rhombohedral BiInAu2 (space group R-3m); r²SCAN; ρλ along the worst axis: 9.38 ×10⁻¹⁶ Ω m²
CaAu2AlSi (space group I-4m2); r²SCAN; ρλ along the worst axis: 15.9 ×10⁻¹⁶ Ω m²
monoclinic OsPb2Tl2O6 (space group C2/m); r²SCAN; ρλ along the worst axis: 122 ×10⁻¹⁶ Ω m²; spin polarization of the current: 100 %
monoclinic Ni2Fe2W (space group C2/m); r²SCAN; ρλ along the worst axis: 23.7 ×10⁻¹⁶ Ω m²; spin polarization of the current: 9 %
orthorhombic RhAs (space group Pnma); r²SCAN; ρλ along the worst axis: 30.5 ×10⁻¹⁶ Ω m²
hexagonal ZnTi4PN2 (space group P-6m2); r²SCAN; ρλ along the worst axis: 32.0 ×10⁻¹⁶ Ω m²
hexagonal AlPdZr (space group P63/mmc); r²SCAN; ρλ along the worst axis: 28.3 ×10⁻¹⁶ Ω m²
orthorhombic Co2FeGe2 (space group Pmma); r²SCAN; ρλ along the worst axis: 23.7 ×10⁻¹⁶ Ω m²; spin polarization of the current: 24 %